r2SCAN + T-matrix and Boltzmann transport predicts that Cd_Si in zincblende SiC (defect charge -2, concentration 1e20 cm⁻³, carrier-phonon scattering not included) (remark: this method missed its lab check on dopants that give free carriers; the defect's scattering is probably a little low) has a mean defect scattering rate of 2 THz phonons of 1.2 ns⁻¹, a mean defect scattering rate of 3 THz phonons of 19 ns⁻¹, a mean defect scattering rate of 4 THz phonons of 680 ns⁻¹, a mean defect scattering rate of 6 THz phonons of 66 ns⁻¹, a mean defect scattering rate of 8 THz phonons of 68 ns⁻¹ and a mean defect scattering rate of 12 THz phonons of 90 ns⁻¹.
HSE06 (partly with r2SCAN force constants) + T-matrix and Boltzmann transport predicts that Ca_C in C (Fd3̄m) (defect charge -2, concentration 1e20 cm⁻³, carrier-phonon scattering not included) (remark: the same calculation in r2SCAN missed its lab check on dopants that give free carriers; from a small supercell, whose images affect the defect strongly) has a mean defect scattering rate of 4 THz phonons of 1500 ns⁻¹, a mean defect scattering rate of 6 THz phonons of 23 ns⁻¹, a mean defect scattering rate of 8 THz phonons of 25 ns⁻¹, a mean defect scattering rate of 12 THz phonons of 70 ns⁻¹, a mean defect scattering rate of 16 THz phonons of 160 ns⁻¹ and a mean defect scattering rate of 24 THz phonons of 130 ns⁻¹.